IrCo (R-3m), +1.2% uniaxial strain along [0001] by DFT (PBEsol) → density of states within about 0.4 eV of the Fermi level 1.232 states/eV per atom, largest spin moment on one atom 1.644 μB, energy relative to the unstrained cell 2.599 meV/atom, uniaxial stress, positive in tension 6.054 GPa
TaWMo2Se8 (P-6m2), -1.5% biaxial strain in the (11-20) plane by PBE+D3(BJ) → density of states within about 0.4 eV of the Fermi level 0.205 states/eV per atom, energy relative to the unstrained cell 3.963 meV/atom, mean in-plane stress, positive in tension -2.057 GPa
MoReS3Se (P3m1) by DFT-LDA → density of states within about 0.4 eV of the Fermi level 0.444 states/eV per atom, largest spin moment on one atom 0.000 μB
CuAl2-type CrSb₂ (I4/mcm, tetragonal), collinear AFM, moments changing sign from one (001) plane to the next by rSCAN → density of states within about 0.4 eV of the Fermi level 0.832 states/eV per atom, largest spin moment on one atom 2.772 μB; vs observed: CrSb2 (phase not stated): ordered moment = 1.94 μB (for Cr, 4 K, neutron diffraction)
Ta₄MoS₈ (P3̄m1, trigonal) by DFT (r2SCAN) → density of states within about 0.4 eV of the Fermi level 0.463 states/eV per atom
ThReB₄ (Cmmm, orthorhombic), +2% isotropic strain within the (001) plane by DFT-LDA → density of states within about 0.4 eV of the Fermi level 0.305 states/eV per atom
Ag₂GeO₃ (Cmc2₁, orthorhombic) by PBE+D3 (remark: doubtful) → density of states within about 0.4 eV of the Fermi level 0.058 states/eV per atom
Nb3Pt2Al7 (Fmmm), on the lattice of Nb3Ni2Al7 by DFT (PBE) → density of states within about 0.4 eV of the Fermi level 0.661 states/eV per atom
W₃Ti₄MoSi₈ (Pm, monoclinic), +1.6% isotropic strain within the (010) plane by DFT (PBEsol) → density of states within about 0.4 eV of the Fermi level 0.647 states/eV per atom, energy relative to the unstrained cell 6.758 meV/atom, mean in-plane stress, positive in tension 4.320 GPa
Cd₃Cu₅O₈ (Imm2, orthorhombic) by PBE+D3(BJ) → density of states within about 0.4 eV of the Fermi level 0.372 states/eV per atom, spin polarisation near the Fermi level 5.61 %, largest spin moment on one atom 0.285 μB
cubic perovskite RbCuF₃, with the lattice vectors of RbMnF₃ by LAK → density of states within about 0.4 eV of the Fermi level 0.407 states/eV per atom
WTiSi2 (Pm), +0.8% uniaxial strain along [100] by DFT (PBEsol) → density of states within about 0.4 eV of the Fermi level 0.562 states/eV per atom, energy relative to the unstrained cell 0.973 meV/atom, uniaxial stress, positive in tension 2.836 GPa
TaV₄WC₆ (P6̄, hexagonal), +0.8% isotropic strain within the (0001) plane by DFT (PBE) → density of states within about 0.4 eV of the Fermi level 0.863 states/eV per atom
Sn4Si4C5Ge3 (P3m1), +2.25% biaxial strain in the (10-10) plane by rev-vdW-DF2 → density of states within about 0.4 eV of the Fermi level 0.149 states/eV per atom, energy relative to the unstrained cell 7.534 meV/atom, mean in-plane stress, positive in tension 2.852 GPa
Ti4Pt3NiSi8 (Pm), +2% uniaxial strain along [001] by DFT (PBEsol) → density of states within about 0.4 eV of the Fermi level 0.595 states/eV per atom
VNbC2 (Imma) by WC → density of states within about 0.4 eV of the Fermi level 0.481 states/eV per atom
MoReS₄ (P3̄m1, trigonal), P = 2 GPa by PBE+D3(BJ) (remark: doubtful) → density of states within about 0.4 eV of the Fermi level 0.443 states/eV per atom
TaHfC₂ (P6̄m2, hexagonal) by DFT (PBEsol) → density of states within about 0.4 eV of the Fermi level 0.353 states/eV per atom
YTiZr₂ (P3m1, trigonal), (0001)-plane biaxial strain: -1.5%, cell clamped out of plane by DFT (PBE) → density of states within about 0.4 eV of the Fermi level 1.280 states/eV per atom, energy relative to the unstrained cell 5.621 meV/atom, mean in-plane stress, positive in tension -2.656 GPa
CsRbAg₂F₆ (P4/mmm, tetragonal), P4/mmm-type order, 67% pairs of dissimilar atoms by DFT (r2SCAN) (remark: doubtful: the cells may differ in a second way, such as a distortion that only some of them made, so their differences needn't come from the stated change) → density of states within about 0.4 eV of the Fermi level 0.283 states/eV per atom, energy relative to the I422 order 0.131 meV/atom
W₂CO (Cc, monoclinic), P = 4 GPa by DFT (r2SCAN) → density of states within about 0.4 eV of the Fermi level 0.350 states/eV per atom
Ti₃AlC₂ MAX phase, (0001)-plane biaxial strain: -3%, cell clamped out of plane by DFT-LDA (remark: doubtful: the average over energy may be far from the value at the Fermi level itself, and can even change the other way) → density of states within about 0.4 eV of the Fermi level 0.340 states/eV per atom
V₃Al₂N (P4₁32, cubic), +2% isotropic strain within the (001) plane by LAK → density of states within about 0.4 eV of the Fermi level 0.546 states/eV per atom
Al₈BC₅ (R3̄m, rhombohedral), -1.6% strain applied along the [0001] axis by DFT (PBEsol) (remark: doubtful) → density of states within about 0.4 eV of the Fermi level 0.188 states/eV per atom
WTi2SnS8 (C2/m) by GFN1-xTB (tight binding) → density of states within about 0.4 eV of the Fermi level 0.594 states/eV per atom
HfZrNb₂O₈ (C222, orthorhombic) by DFT (PBE) (remark: doubtful) → density of states within about 0.4 eV of the Fermi level 0.527 states/eV per atom
GeSi3C3Sn (P3m1) by DFT-LDA → density of states within about 0.4 eV of the Fermi level 0.156 states/eV per atom
Pt₂NiAg₂Cu₇ (Pmmm, orthorhombic) by DFT (r2SCAN) (remark: doubtful) → density of states within about 0.4 eV of the Fermi level 0.433 states/eV per atom
Ni2Cu3Al (Pm) by DFT (PBE) → density of states within about 0.4 eV of the Fermi level 0.749 states/eV per atom, spin polarisation near the Fermi level -26.07 %, largest spin moment on one atom 0.381 μB
Nb4WSi (P4/mcc), on the lattice of Nb4FeSi by DFT (r2SCAN) → density of states within about 0.4 eV of the Fermi level 0.890 states/eV per atom
Sn₂CGe (Cm, monoclinic) by DFT (PBE) → density of states within about 0.4 eV of the Fermi level 0.188 states/eV per atom
NbW₂HfSe₈ (Pmm2, orthorhombic) by DFT-LDA → density of states within about 0.4 eV of the Fermi level 0.533 states/eV per atom